Calculated properties

Formula & Symmetry & Functional & G [GPa] & Elastic modulus (E) [GPa] \\
\hline
ZnGa2GeN4 & I-42m & DFT (r2SCAN) & 108 & 273 \\
delta-uranic oxide & - & DFT (r2SCAN) & 66 & 174 \\
Ni2FeSbO6 & R3 & r2SCAN+U & 93 & 241 \\
half-Heusler NbCoSb & F$\bar{4}$3m & DFT (r2SCAN) & 58 & 156 \\